formula & space group & functional & average volume per atom [Å3/atom] \\
\hline
MoRu$_{5}$Al$_{4}$ intermetallic & P4/mmm & DFT-PBEsol & 13.4 \\
In4Ga3Sb7 & R3m & PET-OMAD-S (machine-learned potential) & 32.0 \\